Simulation summary

[r²SCAN] monoclinic YbThGe2O7 (C2): density of states at the Fermi energy = 0.30 per eV per atom